Simulation summary

- HfTiTe4 (Cmmm): r²SCAN volume per atom 30.6 Å³/atom